Relaxed structures from a DFT study of Pd at the Σ7 (321)[-111] symmetric tilt grain boundary in fcc Cu

They can include metastable forms and reference structures, such as a clean host or a free molecule. Learned potentials proposed many of the starting structures, and made any amorphous part.

A slab (199 Cu and 1 Pd atoms), relaxed in r2SCAN with the first 32 atoms held:
200
Lattice="8.2576 -3.8621 0 8.2576 7.7243 0 0 0 36.37" pbc="T T F"
Cu 4.974 -0.899 16.291
Cu 11.168 -0.899 16.291
Cu 9.103 2.963 16.291
Cu 15.297 2.963 16.291
Cu 6.921 -2.365 17.173
Cu 4.856 1.497 17.173
Cu 11.05 1.497 17.173
Cu 8.985 5.359 17.173
Cu 0.884 0.216 17.443
Cu 7.078 0.216 17.443
Cu 5.014 4.078 17.443
Cu 11.207 4.078 17.443
Cu 2.869 -1.207 17.562
Cu 9.063 -1.207 17.562
Cu 6.998 2.655 17.562
Cu 13.192 2.655 17.562
Cu 5.237 -0.889 18.631
Cu 11.431 -0.889 18.631
Cu 9.366 2.973 18.631
Cu 15.559 2.973 18.631
Cu 3.312 0.571 19.028
Cu 9.506 0.571 19.028
Cu 7.441 4.433 19.028
Cu 13.635 4.433 19.028
Cu 9.502 -2.153 19.629
Cu 7.438 1.709 19.629
Cu 13.631 1.709 19.629
Cu 11.566 5.571 19.629
Cu 7.442 -0.772 19.793
Cu 5.377 3.09 19.793
Cu 11.571 3.09 19.793
Cu 9.506 6.952 19.793
Cu 9.113 -2.842 6.508
Cu 7.049 1.02 6.508
Cu 13.241 1.02 6.508
Cu 11.177 4.883 6.508
Cu 2.887 -0.374 6.901
Cu 9.08 -0.375 6.901
Cu 7.015 3.487 6.901
Cu 13.209 3.487 6.901
Cu 4.952 -1.746 7.311
Cu 2.887 2.116 7.31
Cu 9.08 2.116 7.311
Cu 7.016 5.978 7.311
Cu 7.004 -3.14 7.754
Cu 4.94 0.723 7.754
Cu 11.133 0.723 7.754
Cu 9.069 4.585 7.755
Cu 6.991 -0.691 8.222
Cu 4.927 3.171 8.222
Cu 11.12 3.171 8.222
Cu 9.056 7.034 8.222
Cu 9.062 -2.032 8.763
Cu 6.997 1.83 8.763
Cu 13.19 1.83 8.763
Cu 11.126 5.692 8.763
Cu 2.887 0.459 9.226
Cu 9.08 0.459 9.226
Cu 7.015 4.321 9.226
Cu 13.209 4.321 9.226
Cu 4.956 -0.92 9.695
Cu 11.15 -0.92 9.695
Cu 9.085 2.942 9.695
Cu 15.278 2.942 9.695
Cu 7.017 -2.303 10.172
Cu 4.953 1.559 10.172
Cu 11.146 1.559 10.172
Cu 9.082 5.421 10.172
Cu 0.828 0.165 10.642
Cu 7.022 0.165 10.643
Cu 4.957 4.027 10.643
Cu 11.15 4.027 10.642
Cu 2.896 -1.21 11.13
Cu 9.089 -1.21 11.13
Cu 7.025 2.652 11.13
Cu 13.218 2.653 11.13
Cu 2.896 1.277 11.598
Cu 9.09 1.277 11.598
Cu 7.025 5.139 11.598
Cu 13.218 5.139 11.598
Cu 4.96 -0.095 12.08
Cu 11.153 -0.095 12.08
Cu 9.089 3.768 12.08
Cu 15.282 3.768 12.08
Cu 7.032 -1.479 12.573
Cu 4.967 2.384 12.573
Cu 11.161 2.384 12.573
Cu 9.096 6.246 12.573
Cu 9.091 -2.877 13.033
Cu 7.026 0.985 13.033
Cu 13.219 0.985 13.033
Cu 11.155 4.847 13.033
Cu 2.896 -0.373 13.523
Cu 9.09 -0.373 13.523
Cu 7.025 3.489 13.523
Cu 13.218 3.489 13.523
Cu 4.97 -1.744 13.963
Cu 2.906 2.119 13.963
Cu 9.099 2.119 13.963
Cu 7.035 5.981 13.963
Cu 7.026 -3.118 14.481
Cu 4.962 0.744 14.481
Cu 11.155 0.744 14.481
Cu 9.091 4.606 14.481
Cu 7.052 -0.684 15.02
Cu 4.988 3.179 15.02
Cu 11.181 3.179 15.02
Cu 9.117 7.041 15.02
Cu 9.081 -2.077 15.37
Cu 7.017 1.785 15.371
Cu 13.21 1.785 15.37
Cu 11.146 5.647 15.37
Cu 2.907 0.519 15.898
Cu 9.1 0.519 15.898
Cu 7.036 4.381 15.897
Cu 13.229 4.381 15.898
Cu 7.444 -3.175 20.478
Cu 5.381 0.687 20.479
Cu 11.574 0.686 20.477
Cu 9.508 4.548 20.478
Cu 5.397 -1.773 20.981
Cu 3.333 2.089 20.98
Cu 9.526 2.087 20.981
Cu 7.461 5.951 20.979
Cu 3.299 -0.411 21.389
Cu 9.492 -0.412 21.389
Cu 7.426 3.449 21.389
Cu 13.619 3.45 21.387
Cu 1.249 0.927 21.915
Cu 7.444 0.925 21.918
Cu 5.378 4.788 21.916
Cu 11.57 4.787 21.915
Cu 7.453 -1.521 22.347
Cu 5.388 2.341 22.347
Cu 11.579 2.339 22.346
Cu 9.515 6.203 22.344
Cu 5.37 -0.14 22.869
Cu 11.562 -0.141 22.867
Cu 9.496 3.719 22.867
Cu 15.689 3.723 22.866
Cu 3.313 1.234 23.335
Cu 9.506 1.231 23.339
Cu 7.44 5.094 23.332
Cu 13.634 5.095 23.334
Cu 3.307 -1.251 23.79
Cu 9.501 -1.249 23.795
Cu 7.434 2.609 23.797
Cu 13.626 2.612 23.792
Cu 1.243 0.124 24.285
Cu 7.44 0.123 24.296
Cu 5.372 3.983 24.289
Cu 11.565 3.984 24.286
Cu 7.438 -2.346 24.764
Cu 5.373 1.511 24.767
Cu 11.565 1.511 24.764
Cu 9.501 5.373 24.757
Cu 5.372 -0.977 25.248
Cu 3.306 2.887 25.248
Cu 9.498 2.883 25.248
Cu 7.433 6.749 25.24
Cu 3.303 0.396 25.718
Cu 9.5 0.395 25.735
Cu 7.433 4.26 25.715
Cu 13.627 4.262 25.718
Cu 9.492 -2.076 26.192
Cu 7.43 1.787 26.197
Cu 13.623 1.785 26.188
Cu 11.558 5.651 26.186
Cu 7.434 -0.697 26.689
Cu 5.367 3.169 26.679
Cu 11.565 3.174 26.672
Cu 9.493 7.031 26.666
Cu 7.422 -3.174 27.137
Cu 5.341 0.683 27.146
Cu 11.561 0.693 27.146
Cu 9.494 4.554 27.136
Cu 5.337 -1.803 27.614
Cu 3.277 2.058 27.606
Cu 9.501 2.064 27.615
Cu 7.412 5.924 27.603
Cu 3.252 -0.46 28.137
Cu 7.398 3.446 28.124
Cu 13.599 3.407 28.126
Cu 9.49 -0.483 28.167
Cu 1.204 0.934 28.606
Cu 5.357 4.827 28.613
Cu 11.536 4.82 28.609
Pd 7.414 0.961 28.724
Cu 7.407 -1.572 29.082
Cu 5.324 2.365 29.079
Cu 11.585 2.365 29.069
Cu 9.485 6.198 29.061
Cu 5.281 -0.185 29.501
Cu 11.573 -0.132 29.475
Cu 9.488 3.709 29.469
Cu 15.669 3.692 29.471
Cu 3.29 1.256 29.862
Cu 9.612 1.257 29.911
Cu 7.459 5.104 29.874
Cu 13.626 5.076 29.87

A slab (199 Cu and 1 Pd atoms), relaxed in r2SCAN with the first 32 atoms held:
200
Lattice="8.2576 -3.8621 0 8.2576 7.7243 0 0 0 36.37" pbc="T T F"
Cu 4.974 -0.899 16.291
Cu 11.168 -0.899 16.291
Cu 9.103 2.963 16.291
Cu 15.297 2.963 16.291
Cu 6.921 -2.365 17.173
Cu 4.856 1.497 17.173
Cu 11.05 1.497 17.173
Cu 8.985 5.359 17.173
Cu 0.884 0.216 17.443
Cu 7.078 0.216 17.443
Cu 5.014 4.078 17.443
Cu 11.207 4.078 17.443
Cu 2.869 -1.207 17.562
Cu 9.063 -1.207 17.562
Cu 6.998 2.655 17.562
Cu 13.192 2.655 17.562
Cu 5.237 -0.889 18.631
Cu 11.431 -0.889 18.631
Cu 9.366 2.973 18.631
Cu 15.559 2.973 18.631
Cu 3.312 0.571 19.028
Cu 9.506 0.571 19.028
Cu 7.441 4.433 19.028
Cu 13.635 4.433 19.028
Cu 9.502 -2.153 19.629
Cu 7.438 1.709 19.629
Cu 13.631 1.709 19.629
Cu 11.566 5.571 19.629
Cu 7.442 -0.772 19.793
Cu 5.377 3.09 19.793
Cu 11.571 3.09 19.793
Cu 9.506 6.952 19.793
Cu 9.125 -2.923 6.484
Cu 13.248 1.032 6.502
Cu 6.975 1.086 6.494
Cu 11.179 4.872 6.509
Pd 9.046 -0.381 6.757
Cu 2.893 -0.399 6.907
Cu 7.016 3.519 6.901
Cu 13.213 3.491 6.902
Cu 4.953 -1.753 7.316
Cu 2.902 2.086 7.301
Cu 9.071 2.157 7.297
Cu 7.021 5.994 7.311
Cu 11.14 0.728 7.745
Cu 7.011 -3.131 7.753
Cu 4.929 0.715 7.77
Cu 9.073 4.6 7.762
Cu 6.973 -0.673 8.231
Cu 4.928 3.17 8.21
Cu 11.122 3.171 8.226
Cu 9.057 7.033 8.241
Cu 9.06 -2.035 8.751
Cu 6.999 1.841 8.761
Cu 13.189 1.828 8.761
Cu 11.13 5.687 8.771
Cu 2.882 0.457 9.231
Cu 9.075 0.461 9.205
Cu 7.015 4.33 9.229
Cu 13.213 4.32 9.228
Cu 4.956 -0.921 9.704
Cu 11.147 -0.919 9.683
Cu 9.085 2.946 9.694
Cu 15.276 2.947 9.7
Cu 7.017 -2.299 10.172
Cu 4.952 1.562 10.173
Cu 11.144 1.556 10.168
Cu 9.081 5.424 10.181
Cu 0.825 0.174 10.645
Cu 7.02 0.171 10.644
Cu 4.955 4.027 10.639
Cu 11.15 4.026 10.646
Cu 2.894 -1.208 11.135
Cu 9.089 -1.205 11.123
Cu 7.024 2.656 11.129
Cu 13.216 2.651 11.13
Cu 2.896 1.281 11.596
Cu 9.089 1.276 11.585
Cu 7.022 5.141 11.6
Cu 13.216 5.138 11.601
Cu 4.957 -0.093 12.083
Cu 11.152 -0.096 12.075
Cu 9.087 3.768 12.081
Cu 15.279 3.769 12.082
Cu 7.031 -1.477 12.572
Cu 4.968 2.384 12.574
Cu 11.159 2.382 12.572
Cu 9.093 6.248 12.576
Cu 9.09 -2.874 13.033
Cu 7.026 0.987 13.033
Cu 13.217 0.984 13.032
Cu 11.152 4.845 13.035
Cu 2.894 -0.371 13.525
Cu 9.09 -0.371 13.52
Cu 7.025 3.49 13.523
Cu 13.216 3.488 13.524
Cu 4.969 -1.744 13.964
Cu 2.906 2.12 13.963
Cu 9.098 2.118 13.959
Cu 7.033 5.982 13.965
Cu 7.025 -3.117 14.482
Cu 4.962 0.745 14.483
Cu 11.154 0.743 14.479
Cu 9.089 4.607 14.483
Cu 7.052 -0.682 15.019
Cu 4.988 3.179 15.021
Cu 11.179 3.178 15.021
Cu 9.116 7.042 15.022
Cu 9.081 -2.075 15.37
Cu 7.017 1.787 15.371
Cu 13.208 1.785 15.371
Cu 11.145 5.649 15.37
Cu 2.907 0.519 15.898
Cu 9.101 0.519 15.896
Cu 7.035 4.381 15.898
Cu 13.229 4.38 15.897
Cu 7.445 -3.176 20.478
Cu 5.38 0.687 20.478
Cu 11.574 0.687 20.479
Cu 9.509 4.549 20.479
Cu 5.397 -1.774 20.98
Cu 3.333 2.088 20.98
Cu 9.527 2.088 20.981
Cu 7.462 5.95 20.98
Cu 3.298 -0.412 21.389
Cu 9.491 -0.412 21.389
Cu 7.427 3.45 21.389
Cu 13.62 3.45 21.389
Cu 1.25 0.926 21.917
Cu 7.443 0.926 21.916
Cu 5.378 4.788 21.917
Cu 11.572 4.788 21.917
Cu 7.452 -1.522 22.347
Cu 5.387 2.341 22.347
Cu 11.581 2.341 22.347
Cu 9.516 6.203 22.347
Cu 5.369 -0.141 22.867
Cu 11.562 -0.141 22.867
Cu 9.498 3.722 22.867
Cu 15.691 3.721 22.867
Cu 3.313 1.233 23.336
Cu 9.506 1.233 23.336
Cu 7.441 5.095 23.335
Cu 13.635 5.095 23.336
Cu 3.307 -1.25 23.793
Cu 9.5 -1.25 23.793
Cu 7.436 2.612 23.793
Cu 13.629 2.612 23.793
Cu 1.245 0.123 24.289
Cu 7.438 0.123 24.289
Cu 5.374 3.985 24.29
Cu 11.567 3.985 24.29
Cu 7.438 -2.351 24.762
Cu 5.373 1.511 24.763
Cu 11.567 1.511 24.762
Cu 9.502 5.374 24.763
Cu 5.371 -0.977 25.247
Cu 3.306 2.885 25.247
Cu 9.499 2.885 25.247
Cu 7.435 6.747 25.247
Cu 3.305 0.395 25.724
Cu 9.499 0.395 25.724
Cu 7.434 4.257 25.723
Cu 13.627 4.257 25.724
Cu 9.493 -2.077 26.192
Cu 7.428 1.785 26.192
Cu 13.622 1.785 26.192
Cu 11.557 5.648 26.192
Cu 7.433 -0.692 26.677
Cu 5.369 3.17 26.677
Cu 11.562 3.17 26.677
Cu 9.497 7.033 26.677
Cu 7.427 -3.172 27.141
Cu 5.363 0.69 27.141
Cu 11.556 0.69 27.141
Cu 9.492 4.552 27.141
Cu 5.343 -1.805 27.608
Cu 3.279 2.058 27.608
Cu 9.472 2.057 27.608
Cu 7.408 5.92 27.607
Cu 3.272 -0.462 28.144
Cu 9.466 -0.462 28.144
Cu 7.401 3.401 28.144
Cu 13.594 3.401 28.144
Cu 1.221 0.951 28.614
Cu 7.414 0.951 28.614
Cu 5.349 4.813 28.614
Cu 11.543 4.813 28.614
Cu 7.426 -1.517 29.062
Cu 5.362 2.345 29.062
Cu 11.555 2.344 29.061
Cu 9.491 6.207 29.061
Cu 5.359 -0.147 29.466
Cu 11.552 -0.147 29.466
Cu 9.488 3.715 29.466
Cu 15.681 3.715 29.466
Cu 3.329 1.247 29.863
Cu 9.522 1.246 29.863
Cu 7.457 5.109 29.863
Cu 13.651 5.109 29.863

A slab (200 Cu and 1 Pd atoms), relaxed in r2SCAN with the first 32 atoms held:
201
Lattice="8.2576 -3.8621 0 8.2576 7.7243 0 0 0 36.37" pbc="T T F"
Cu 4.974 -0.899 16.291
Cu 11.168 -0.899 16.291
Cu 9.103 2.963 16.291
Cu 15.297 2.963 16.291
Cu 6.921 -2.365 17.173
Cu 4.856 1.497 17.173
Cu 11.05 1.497 17.173
Cu 8.985 5.359 17.173
Cu 0.884 0.216 17.443
Cu 7.078 0.216 17.443
Cu 5.014 4.078 17.443
Cu 11.207 4.078 17.443
Cu 2.869 -1.207 17.562
Cu 9.063 -1.207 17.562
Cu 6.998 2.655 17.562
Cu 13.192 2.655 17.562
Cu 5.237 -0.889 18.631
Cu 11.431 -0.889 18.631
Cu 9.366 2.973 18.631
Cu 15.559 2.973 18.631
Cu 3.312 0.571 19.028
Cu 9.506 0.571 19.028
Cu 7.441 4.433 19.028
Cu 13.635 4.433 19.028
Cu 9.502 -2.153 19.629
Cu 7.438 1.709 19.629
Cu 13.631 1.709 19.629
Cu 11.566 5.571 19.629
Cu 7.442 -0.772 19.793
Cu 5.377 3.09 19.793
Cu 11.571 3.09 19.793
Cu 9.506 6.952 19.793
Cu 9.113 -2.841 6.51
Cu 7.048 1.021 6.51
Cu 13.241 1.021 6.509
Cu 11.177 4.883 6.51
Cu 2.886 -0.374 6.903
Cu 9.08 -0.374 6.902
Cu 7.015 3.488 6.902
Cu 13.208 3.488 6.902
Cu 4.951 -1.746 7.312
Cu 2.887 2.116 7.312
Cu 9.08 2.117 7.312
Cu 7.015 5.978 7.311
Cu 7.004 -3.139 7.756
Cu 4.939 0.723 7.756
Cu 11.133 0.723 7.756
Cu 9.068 4.585 7.756
Cu 6.991 -0.691 8.223
Cu 4.926 3.172 8.223
Cu 11.119 3.172 8.223
Cu 9.055 7.034 8.223
Cu 9.061 -2.032 8.764
Cu 6.997 1.83 8.764
Cu 13.19 1.83 8.764
Cu 11.125 5.692 8.764
Cu 2.886 0.459 9.227
Cu 9.079 0.459 9.227
Cu 7.015 4.322 9.227
Cu 13.208 4.321 9.227
Cu 4.956 -0.92 9.697
Cu 11.149 -0.92 9.697
Cu 9.085 2.942 9.697
Cu 15.278 2.942 9.696
Cu 7.017 -2.303 10.173
Cu 4.952 1.559 10.173
Cu 11.146 1.559 10.173
Cu 9.081 5.421 10.173
Cu 0.828 0.165 10.643
Cu 7.021 0.165 10.643
Cu 4.957 4.027 10.643
Cu 11.15 4.027 10.643
Cu 2.896 -1.209 11.131
Cu 9.089 -1.209 11.131
Cu 7.024 2.653 11.131
Cu 13.218 2.653 11.131
Cu 2.896 1.278 11.599
Cu 9.089 1.277 11.598
Cu 7.025 5.14 11.598
Cu 13.218 5.14 11.598
Cu 4.959 -0.094 12.081
Cu 11.152 -0.094 12.081
Cu 9.088 3.768 12.081
Cu 15.281 3.768 12.081
Cu 7.031 -1.478 12.573
Cu 4.967 2.384 12.574
Cu 11.16 2.384 12.574
Cu 9.096 6.246 12.574
Cu 9.09 -2.877 13.034
Cu 7.026 0.985 13.034
Cu 13.219 0.985 13.034
Cu 11.155 4.847 13.034
Cu 2.896 -0.373 13.524
Cu 9.089 -0.373 13.524
Cu 7.025 3.489 13.523
Cu 13.218 3.489 13.524
Cu 4.97 -1.743 13.963
Cu 2.905 2.119 13.964
Cu 9.099 2.119 13.963
Cu 7.035 5.981 13.963
Cu 7.026 -3.118 14.481
Cu 4.961 0.744 14.481
Cu 11.155 0.744 14.481
Cu 9.091 4.606 14.481
Cu 7.052 -0.683 15.02
Cu 4.987 3.179 15.02
Cu 11.181 3.179 15.021
Cu 9.116 7.041 15.02
Cu 9.081 -2.077 15.371
Cu 7.016 1.785 15.37
Cu 13.21 1.786 15.371
Cu 11.146 5.647 15.371
Cu 2.907 0.519 15.898
Cu 9.1 0.519 15.898
Cu 7.036 4.381 15.897
Cu 13.229 4.381 15.898
Cu 7.444 -3.175 20.477
Cu 5.38 0.687 20.478
Cu 11.574 0.687 20.477
Cu 9.509 4.548 20.476
Cu 5.397 -1.773 20.979
Cu 3.334 2.089 20.981
Cu 9.527 2.088 20.98
Cu 7.461 5.95 20.98
Cu 3.298 -0.411 21.389
Cu 9.492 -0.411 21.388
Cu 7.426 3.45 21.389
Cu 13.62 3.451 21.388
Cu 1.25 0.926 21.915
Cu 7.443 0.927 21.915
Cu 5.378 4.787 21.917
Cu 11.571 4.788 21.915
Cu 7.452 -1.521 22.344
Cu 11.581 2.341 22.346
Cu 9.516 6.202 22.344
Cu 5.388 2.34 22.35
Cu 5.369 -0.139 22.867
Cu 11.564 -0.14 22.866
Cu 9.498 3.723 22.865
Cu 15.691 3.721 22.864
Cu 3.314 1.234 23.338
Cu 9.507 1.233 23.336
Cu 7.442 5.093 23.334
Cu 13.634 5.096 23.333
Cu 3.306 -1.25 23.791
Cu 9.501 -1.25 23.789
Cu 7.437 2.611 23.797
Cu 13.63 2.612 23.79
Cu 1.246 0.122 24.285
Cu 7.439 0.125 24.284
Cu 5.375 3.985 24.292
Cu 11.566 3.985 24.287
Cu 7.436 -2.351 24.753
Cu 5.376 1.512 24.769
Cu 11.569 1.513 24.761
Cu 9.502 5.374 24.761
Cu 5.367 -0.975 25.245
Cu 3.308 2.888 25.246
Cu 9.501 2.887 25.244
Cu 7.436 6.745 25.242
Cu 3.306 0.397 25.726
Cu 9.501 0.399 25.722
Cu 7.436 4.258 25.727
Cu 13.627 4.259 25.718
Cu 9.493 -2.078 26.181
Cu 7.432 1.784 26.2
Cu 13.627 1.789 26.19
Cu 11.559 5.648 26.189
Cu 7.424 -0.693 26.667
Cu 5.371 3.173 26.681
Cu 11.567 3.173 26.673
Cu 9.499 7.034 26.674
Cu 7.424 -3.175 27.13
Cu 11.566 0.694 27.144
Cu 9.494 4.554 27.138
Cu 5.366 0.691 27.151
Cu 5.347 -1.806 27.608
Cu 3.291 2.058 27.606
Cu 9.479 2.068 27.61
Cu 7.411 5.925 27.613
Cu 3.278 -0.459 28.145
Cu 9.467 -0.433 28.083
Cu 7.406 3.402 28.146
Cu 13.605 3.407 28.143
Cu 1.219 0.922 28.588
Cu 7.418 0.957 28.629
Cu 5.353 4.815 28.613
Cu 11.543 4.814 28.609
Cu 7.401 -1.521 29.065
Cu 5.361 2.344 29.063
Cu 11.565 2.355 29.055
Cu 9.491 6.194 29.058
Cu 5.345 -0.142 29.469
Cu 11.58 -0.129 29.497
Cu 9.488 3.706 29.469
Cu 15.685 3.721 29.483
Cu 9.541 1.248 29.894
Cu 3.317 1.252 29.901
Cu 7.458 5.11 29.867
Cu 13.636 5.108 29.87
Pd 9.499 -1.238 30.483

A slab (199 Cu and 1 Pd atoms), relaxed in r2SCAN with the first 32 atoms held:
200
Lattice="8.2576 -3.8621 0 8.2576 7.7243 0 0 0 36.37" pbc="T T F"
Cu 4.974 -0.899 16.291
Cu 11.168 -0.899 16.291
Cu 9.103 2.963 16.291
Cu 15.297 2.963 16.291
Cu 6.921 -2.365 17.173
Cu 4.856 1.497 17.173
Cu 11.05 1.497 17.173
Cu 8.985 5.359 17.173
Cu 0.884 0.216 17.443
Cu 7.078 0.216 17.443
Cu 5.014 4.078 17.443
Cu 11.207 4.078 17.443
Cu 2.869 -1.207 17.562
Cu 9.063 -1.207 17.562
Cu 6.998 2.655 17.562
Cu 13.192 2.655 17.562
Cu 5.237 -0.889 18.631
Cu 11.431 -0.889 18.631
Cu 9.366 2.973 18.631
Cu 15.559 2.973 18.631
Cu 3.312 0.571 19.028
Cu 9.506 0.571 19.028
Cu 7.441 4.433 19.028
Cu 13.635 4.433 19.028
Cu 9.502 -2.153 19.629
Cu 7.438 1.709 19.629
Cu 13.631 1.709 19.629
Cu 11.566 5.571 19.629
Cu 7.442 -0.772 19.793
Cu 5.377 3.09 19.793
Cu 11.571 3.09 19.793
Cu 9.506 6.952 19.793
Cu 9.113 -2.841 6.511
Cu 7.049 1.021 6.51
Cu 13.242 1.021 6.511
Cu 11.178 4.883 6.511
Cu 2.887 -0.374 6.903
Cu 9.08 -0.374 6.903
Cu 7.015 3.488 6.903
Cu 13.209 3.488 6.904
Cu 4.952 -1.746 7.313
Cu 2.887 2.117 7.313
Cu 9.08 2.117 7.313
Cu 7.016 5.979 7.313
Cu 7.004 -3.139 7.756
Cu 4.94 0.723 7.756
Cu 11.133 0.723 7.757
Cu 9.069 4.585 7.757
Cu 6.991 -0.69 8.223
Cu 4.927 3.172 8.224
Cu 11.12 3.172 8.224
Cu 9.056 7.034 8.224
Cu 9.062 -2.032 8.765
Cu 6.997 1.83 8.764
Cu 13.19 1.83 8.765
Cu 11.126 5.692 8.765
Cu 2.887 0.46 9.227
Cu 9.08 0.46 9.227
Cu 7.015 4.322 9.228
Cu 13.209 4.322 9.228
Cu 4.956 -0.92 9.697
Cu 11.15 -0.92 9.697
Cu 9.085 2.943 9.697
Cu 15.278 2.943 9.697
Cu 7.017 -2.303 10.173
Cu 4.953 1.559 10.173
Cu 11.146 1.559 10.174
Cu 9.082 5.421 10.174
Cu 0.828 0.166 10.644
Cu 7.022 0.165 10.643
Cu 4.957 4.028 10.644
Cu 11.15 4.028 10.644
Cu 2.896 -1.209 11.131
Cu 9.089 -1.209 11.131
Cu 7.025 2.653 11.131
Cu 13.218 2.653 11.131
Cu 2.896 1.277 11.599
Cu 9.09 1.277 11.599
Cu 7.025 5.14 11.599
Cu 13.218 5.14 11.599
Cu 4.96 -0.094 12.081
Cu 11.153 -0.094 12.082
Cu 9.088 3.768 12.082
Cu 15.282 3.768 12.081
Cu 7.032 -1.478 12.574
Cu 4.967 2.384 12.574
Cu 11.16 2.384 12.574
Cu 9.096 6.246 12.574
Cu 9.091 -2.877 13.034
Cu 7.026 0.985 13.034
Cu 13.219 0.985 13.034
Cu 11.155 4.847 13.034
Cu 2.896 -0.373 13.524
Cu 9.089 -0.373 13.524
Cu 7.025 3.489 13.524
Cu 13.218 3.489 13.524
Cu 4.97 -1.743 13.964
Cu 2.906 2.119 13.964
Cu 9.099 2.119 13.963
Cu 7.035 5.981 13.963
Cu 7.026 -3.118 14.481
Cu 4.962 0.744 14.481
Cu 11.155 0.744 14.482
Cu 9.091 4.606 14.482
Cu 7.052 -0.683 15.02
Cu 4.987 3.179 15.021
Cu 11.181 3.179 15.021
Cu 9.117 7.041 15.021
Cu 9.081 -2.076 15.371
Cu 7.017 1.786 15.371
Cu 13.21 1.786 15.371
Cu 11.146 5.647 15.371
Cu 2.907 0.519 15.898
Cu 9.1 0.519 15.898
Cu 7.036 4.381 15.898
Cu 13.229 4.381 15.898
Cu 7.444 -3.175 20.477
Cu 5.38 0.687 20.477
Cu 11.574 0.687 20.478
Cu 9.509 4.548 20.479
Cu 5.397 -1.773 20.98
Cu 3.333 2.089 20.98
Cu 9.527 2.089 20.98
Cu 7.462 5.95 20.979
Cu 3.298 -0.411 21.388
Cu 9.492 -0.412 21.388
Cu 7.428 3.451 21.387
Cu 13.62 3.451 21.387
Cu 1.249 0.925 21.913
Cu 7.444 0.927 21.915
Cu 5.38 4.788 21.915
Cu 11.571 4.788 21.916
Cu 7.452 -1.521 22.345
Cu 5.388 2.341 22.344
Cu 11.581 2.34 22.349
Cu 9.516 6.203 22.346
Cu 5.369 -0.14 22.865
Cu 11.564 -0.14 22.867
Cu 9.499 3.721 22.869
Cu 15.691 3.721 22.864
Cu 3.312 1.233 23.335
Cu 9.508 1.233 23.333
Cu 7.443 5.094 23.335
Cu 13.635 5.094 23.333
Cu 3.306 -1.251 23.791
Cu 9.502 -1.25 23.79
Cu 7.437 2.612 23.791
Cu 13.631 2.611 23.791
Cu 1.245 0.123 24.288
Cu 7.439 0.123 24.286
Cu 5.377 3.985 24.287
Cu 11.568 3.984 24.289
Cu 7.439 -2.352 24.757
Cu 5.373 1.514 24.759
Cu 11.568 1.511 24.764
Cu 9.503 5.373 24.762
Cu 5.37 -0.977 25.24
Cu 3.308 2.888 25.247
Cu 7.435 6.747 25.245
Cu 9.501 2.883 25.253
Cu 3.307 0.398 25.721
Cu 9.501 0.399 25.717
Cu 7.437 4.258 25.723
Cu 13.63 4.259 25.719
Cu 9.495 -2.073 26.188
Cu 7.431 1.787 26.189
Cu 13.622 1.786 26.189
Cu 11.559 5.65 26.188
Cu 7.435 -0.695 26.667
Cu 5.372 3.173 26.676
Cu 11.565 3.172 26.675
Cu 9.499 7.035 26.671
Cu 7.43 -3.172 27.137
Cu 5.365 0.689 27.134
Cu 11.558 0.693 27.145
Cu 9.495 4.553 27.142
Cu 5.349 -1.804 27.603
Cu 3.283 2.059 27.606
Cu 9.478 2.053 27.62
Cu 7.411 5.92 27.605
Cu 3.276 -0.458 28.137
Cu 9.471 -0.459 28.126
Cu 7.409 3.4 28.143
Cu 13.6 3.4 28.14
Cu 7.397 0.945 28.591
Cu 1.224 0.953 28.606
Cu 5.356 4.813 28.611
Cu 11.552 4.821 28.607
Cu 7.431 -1.518 29.057
Cu 5.362 2.343 29.056
Cu 11.568 2.353 29.055
Cu 9.497 6.211 29.057
Cu 5.359 -0.151 29.463
Cu 11.565 -0.154 29.47
Cu 9.501 3.738 29.472
Cu 15.687 3.717 29.463
Cu 3.33 1.241 29.861
Cu 7.464 5.111 29.859
Cu 13.658 5.108 29.859
Pd 9.486 1.237 30.022
